With optB86b-vdW on r2SCAN geometries, we obtain for the neutral Ir vacancy (V$_{\mathrm{Ir}}$) in iridium monosilicide (IrSi) (Pnma, #62) (rich limits from the elemental reference phases or the onset of spontaneous vacancy formation, neglecting secondary compound phases) (remark: not checked against measurements) a formation energy under Ir-rich conditions of 1.65 eV and a formation energy under Si-rich conditions of 0.36 eV.

Calculations on SiH3SiH2 adsorbed on Si-terminated tetragonal MoSi2(112) precovered with 4.8 Cl per nm² (1.24 nm² cell) with optB88-vdW//rev-vdW-DF2 (remark: the same calculation in rev-vdW-DF2 missed its lab check on clean surfaces; the surface itself rearranges; the layer rearranges into a higher form than its reference, and a lower one may exist) yield an energy of formation from SiH$_4$(g) and H$_2$(g) of -0.45 eV and a coverage-induced change in adsorption energy from the clean surface (positive if weaker) of 0.49 eV.

With HSE06, we obtain for Zn on Si's site near the interface of pseudomorphic Si0.75Ge0.25 on Si(001) (2.0 Å into the Si0.75Ge0.25 from interface 1, at a site bonded to 4 Si, Fermi level at the VBM of Si0.75Ge0.25, against hcp Zn and Si) (remark: one site in one model; a hybrid's energy for a metal is a doubtful reference; not checked against measurements) an E^f (q = 0) of 2.32 eV, an E^f (q = -1) of 2.37 eV and an E^f (q = -2) of 2.76 eV.

With r2SCAN+rVV10//rev-vdW-DF2, we obtain for C$_2$H$_5$ adsorbed on Ru(0001) precovered with 2.9 tmm per nm² (1.02 nm² cell, tmm: trimethylenemethane) (remark: the same calculation in rev-vdW-DF2 missed its lab check on clean surfaces) an energy of formation from CH$_4$(g) and H$_2$(g) of 1.39 eV and a coverage-induced change in adsorption energy from the clean surface (positive if weaker) of 0.68 eV.

Calculations on H adatom on Al/Ir-terminated IrAl(110) with 2.9 N(CH$_3$)$_2$ per nm² preadsorbed (1.02 nm² surface supercell) with optB88-vdW//rev-vdW-DF2 (remark: the same calculation in rev-vdW-DF2 missed its lab check on clean surfaces) yield a H$_2$(g)-referenced formation energy of -0.67 eV and a coverage-induced change in adsorption energy from the clean surface (positive if weaker) of -0.10 eV.

With HISS, we obtain for interstitial oxygen near the interface between amorphous HfO$_2$ and the underlying amorphous Al$_2$O$_3$ (on the amorphous Al$_2$O$_3$ side of interface 1 at 4.9 Å, 2 Al + 1 O neighbours in the 0 state and 3 Al in the -2 state, Fermi level at the valence-band maximum of amorphous HfO$_2$, isolated O$_2$ molecules as reservoir) (remark: one site in one model; not converged with the cell's size; not checked against measurements) an E^f (q = 0) of 1.03 eV.

With optB88-vdW//rev-vdW-DF2, we obtain for atomic H adsorbed on Al-terminated θ-CuAl2(001) precovered with 2.2 Me-amd per nm² (1.83 nm² cell, Me-amd: N,N'-dimethylacetamidinate) (remark: the same calculation in rev-vdW-DF2 missed its lab check on clean surfaces; the layer has a lower arrangement that the search missed) a H$_2$(g)-referenced formation energy of -0.33 eV.

Calculations on Pt(cyclo[CCHCHCHCH])/Pt(111) with r2SCAN+rVV10//rev-vdW-DF2 (remark: the same calculation in rev-vdW-DF2 missed its lab check; an adsorbate's ring lies on the surface, and has nearly left its metal) yield a formation energy, ΔE$_{form}$, using solid Pt, CH$_4$ gas and H$_2$ gas as references of 6.12 eV.

Calculations on Ta((CH3)3CN)(N(CH3)2) adsorbed on Al-terminated Al3Ta(110) precovered with 17.2 Al per nm² (1.4 nm² surface supercell) with r2SCAN+rVV10//rev-vdW-DF2 (remark: the same calculation in rev-vdW-DF2 missed its lab check on clean surfaces; the surface itself rearranges) yield a reaction energy to form it from solid tantalum and gaseous CH$_4$, NH$_3$ and H$_2$ of 4.10 eV and a coverage-induced change in adsorption energy from the clean surface (positive if weaker) of 0.61 eV.

Calculations on Rh(CO) on the Si-terminated RhSi(011) surface (MnP type, axes b < a < c) with a precoverage of 2.5 Cl per nm² (1.58 nm² surface supercell) with optB88-vdW//rev-vdW-DF2 (remark: the same calculation in rev-vdW-DF2 missed its lab check on clean surfaces) yield a reaction energy to form it from solid rhodium and gaseous CH$_4$, H$_2$O and H$_2$ of 1.14 eV and a coverage-induced change in adsorption energy from the clean surface (positive if weaker) of -0.07 eV.

Calculations on oxygen vacancy near the a-La$_2$O$_3$/a-HfO$_2$ interface (distance to interface 1 = 1.3 Å, in a-HfO$_2$, neighbors 3 × Hf, 1 × La, E$_F$ − E$_{VBM}$(a-La$_2$O$_3$) = 0, μ from the O$_2$ molecule) with HISS (remark: one site in one model; not checked against measurements) yield an E^f (q = 0) of 6.81 eV and an E^f (q = -1) of 11.56 eV.

With HSE06, we obtain for H interstitial near the interface between HfO$_2$ and In-terminated InP(001) (4.3 Å into the amorphous HfO2 from interface 1, the upper cation-terminated (001) face of InP against HfO2, bonded to 1 O at charge +1, bonded to 3 Hf at charge -1, Fermi level at the VBM of InP, against H2 molecules) (remark: one site in one model; its depth differs with its charge; not checked against measurements) an E^f (q = -1) of 2.46 eV.

Calculations on oxygen vacancy near the a-Y$_2$O$_3$/a-SiO$_2$ interface (d = 3.7 Å into a-Y$_2$O$_3$ from interface 1, 3 Y nearest neighbors, E$_F$ − E$_V$(a-Y$_2$O$_3$) = 0, O$_2$-molecule chemical potential) with HSE06 (remark: one site in one model; a lower structure may be missing; not checked against measurements) yield an E^f (q = +2) of -1.53 eV.

With HSE06, we obtain for a Si monovacancy near the interface between Al$_2$O$_3$ and Si(001) (1.8 Å into the Si from interface 2, the lower (001) face of Si against Al2O3, at a site bonded to 4 Si, Fermi level at the VBM of Si, against Si) (remark: one site in one model; a nearby site is lower; a lower state of another sort isn't counted; includes a wider rearrangement of the stack; the carrier is trapped on other atoms nearby; not checked against measurements) an E^f (q = -1) of 2.86 eV and an E^f (q = -2) of 3.99 eV.

With RPBE//rev-vdW-DF2, we obtain for HCOO on Ir(111) in the presence of preadsorbed Cp (1.9 × 10¹⁴ cm⁻²) (1.61 nm² surface supercell) (remark: the same calculation in rev-vdW-DF2 missed its lab check on clean surfaces; the layer has a lower arrangement that the search missed) a formation energy relative to H$_2$O(g), CH$_4$(g) and H$_2$(g) of 2.29 eV.

Calculations on NH$_2$NH(ads) on Rh(111) (1.9 CH3C5H4/nm² preadsorbed) (1.57 nm² surface supercell) with RPBE//rev-vdW-DF2 (remark: the same calculation in rev-vdW-DF2 missed its lab check on clean surfaces) yield an energy of formation from NH$_3$(g) and H$_2$(g) of 1.98 eV.

Calculations on interstitial F in amorphous In-Ga-Zn oxide (In:Ga:Zn = 10:1:1) (at a site where it rests at charge -1 as a fluoride ion, with F bonded to In at 2.04 Å, In at 2.08 Å, Fermi level at the conduction band minimum, against ½F2) with DD-PBE0 (remark: a learned potential made the glass; not checked against measurements; one site in one model) yield a defect formation energy E^f[X^q] for q = -1 of -3.28 eV.

With DD-PBE0, we obtain for interstitial H in amorphous In-Sn-Zn oxide (In:Sn:Zn = 4:1:1) (mean over sites, Fermi level at the conduction band minimum, against ½H2) (remark: a learned potential made the glass; not checked against measurements) a defect formation energy E^f[X^q] for q = +1 of -0.88 eV and a DFE in charge state -1 (hydride only in charge state -1) of 1.27 eV.

With rev-vdW-DF2, we obtain for adsorbed CH$_3$CO on Al/Ru-terminated RuAl(110) (remark: this method missed its lab check) a formation energy relative to CH$_4$(g), H$_2$O(g) and H$_2$(g) of 1.06 eV.

Calculations on C on Si's site near the interface of SiO2 on 4H-SiC(11-20) (2.1 Å into the amorphous SiO2 from interface 2, at a site bonded to 4 O, Fermi level at the VBM of 4H-SiC, against graphite and Si) with HISS (remark: one site in one model; includes a wider rearrangement of the stack; its rebonding leaves an atom further out short of a bond; involves a charge that breaks a bond of the interface's own; not converged with the cell's size; its depth differs with its charge; not checked against measurements) yield an E^f (q = -2) of 12.42 eV.

With r2SCAN+rVV10//rev-vdW-DF2, we obtain for SiI$_2$OC(CH$_3$)(CHC(CH$_3$)(O))/CoSi$_2$(110) (Co/Si termination) (remark: the same calculation in rev-vdW-DF2 missed its lab check) a formation energy against CH$_4$(g), H$_2$O(g), SiH$_4$(g), HI(g) and H$_2$(g) of 1.00 eV.

With rev-vdW-DF2, we obtain for Ni(CH$_2$CHCH$_2$)(CH$_2$CCH$_2$) on Ni-terminated δ-Ni$_2$Si(100) (b < a < c setting) with 8.6 SiCl nm⁻² preadsorbed (1.05 nm² surface supercell) (remark: this method missed its lab check on clean surfaces; the surface itself rearranges; the layer rearranges into a lower form than its reference; an adsorbed state may be short-lived) a formation energy, ΔE$_{form}$, using solid Ni, CH$_4$ gas and H$_2$ gas as references of 8.32 eV.

Calculations on N/NbSi$_2$(10$\bar{1}$2) (adatom, Si-terminated surface, preadsorbed Cl at 3.9 nm⁻²) (1.53 nm² surface supercell) with RPBE//rev-vdW-DF2 (remark: the same calculation in rev-vdW-DF2 missed its lab check on clean surfaces) yield an energy of formation from NH$_3$(g) and H$_2$(g) of -0.10 eV.

With DD-PBE0, we obtain for interstitial H in amorphous In-Si oxide (In:Si = 14:1) (mean over sites, Fermi level at the conduction band minimum, against ½H2) (remark: a learned potential made the glass; not checked against measurements) a defect formation energy E^f[X^q] for q = +1 of -0.96 eV and a DFE in charge state -1 (hydride only in charge state -1) of 1.27 eV.

With rev-vdW-DF2, we obtain for atomic H adsorbed on Al/Ni-terminated NiAl(110) precovered with 5.3 Al(CH3) per nm² (0.94 nm² cell) (remark: this method missed its lab check on clean surfaces) a H$_2$(g)-referenced formation energy of -0.18 eV and a coverage-induced change in adsorption energy from the clean surface (positive if weaker) of 0.12 eV.

With r2SCAN+rVV10//rev-vdW-DF2, we obtain for C$_2$H$_5$* on CH$_2$CHCHCH$_2$-precovered Mo(110), 1.8 CH$_2$CHCHCH$_2$ nm⁻² (1.12 nm² surface supercell) (remark: the same calculation in rev-vdW-DF2 missed its lab check on clean surfaces; the layer has a lower arrangement that the search missed) an energy of formation from CH$_4$(g) and H$_2$(g) of 0.56 eV and a coverage-induced change in adsorption energy from the clean surface (positive if weaker) of 0.18 eV.

With optB88-vdW//rev-vdW-DF2, we obtain for SiH$_2$I/NiSi$_2$(111) (Si termination, PF$_3$ precoverage 1.7 nm⁻²) (1.15 nm² surface supercell) (remark: the same calculation in rev-vdW-DF2 missed its lab check on clean surfaces; an adsorbed state may be short-lived) a formation energy relative to SiH$_4$(g), HI(g) and H$_2$(g) of -1.79 eV and a coverage-induced change in adsorption energy from the clean surface (positive if weaker) of -0.17 eV.

Calculations on Ga-site Si near the a-SiO$_2$/a-InGaZnO$_4$ interface (3.0 Å into the amorphous InGaZnO4 from interface 2, at a site bonded to 4 O, Fermi level at the VBM of amorphous InGaZnO4, against Si and α-Ga) with HISS (remark: one site in one model; a hybrid's energy for a metal is a doubtful reference; not checked against measurements) yield an E^f (q = +1) of -6.00 eV.

Calculations on SiHI$_2$/Mo$_3$Si(110) (Si termination, PF$_3$ precoverage 3.7 nm⁻²) (1.35 nm² surface supercell) with r2SCAN+rVV10//rev-vdW-DF2 (remark: the same calculation in rev-vdW-DF2 missed its lab check on clean surfaces; the layer rearranges into a higher form than its reference, and a lower one may exist; an adsorbed state may be short-lived) yield a formation energy relative to HI(g), SiH$_4$(g) and H$_2$(g) of -2.51 eV and a coverage-induced change in adsorption energy from the clean surface (positive if weaker) of 0.80 eV.

With r2SCAN+rVV10//rev-vdW-DF2, we obtain for SiH$_2$I on Si-terminated tetragonal WSi$_2$(112) with 14.5 preadsorbed F atoms per nm² (1.24 nm² surface supercell) (remark: the same calculation in rev-vdW-DF2 missed its lab check on clean surfaces; the surface itself rearranges; the layer rearranges into a lower form than its reference; the layer has a lower arrangement that the search missed; may include a further rebuilding of the surface) a formation energy relative to SiH$_4$(g), HI(g) and H$_2$(g) of -0.58 eV.

With r2SCAN+rVV10//rev-vdW-DF2, we obtain for Hf(NH)F2 adsorbed on Hf/N-terminated HfN(100) (remark: the same calculation in rev-vdW-DF2 missed its lab check) a reaction energy to form it from solid hafnium and gaseous HF, NH$_3$ and H$_2$ of -6.30 eV.

Calculations on near-interface N vacancy in Si$_3$N$_4$/Si(111) (2.4 Å from interface 1 on the amorphous Si$_3$N$_4$ side, bonded to 3 Si atoms, E$_F$ at the valence-band top of Si, relative to molecular N$_2$) with HSE06 (remark: one site in one model; the defect moves or rebonds away from this site; not checked against measurements) yield an E^f (q = -1) of 4.06 eV.